Calculated properties

Q: What does PBEsol ΔSCF on r2SCAN+rVV10 geometries give for a surface Al atom (bonded to 3 O, and to O of the adsorbate; 0.3 Å above the adsorbate-free surface's top heavy atom) beside intact adsorbed H2O2 on clean α-Al₂O₃(0001) (surface concentration Γ = 0.73 nm⁻²) (remark: its calibration, in a metal, may not carry over)?
A: The Al 2p3/2 binding energy (referenced to the vacuum level of the adsorbate-free surface, calibrated to one measured line) is 78.73 eV.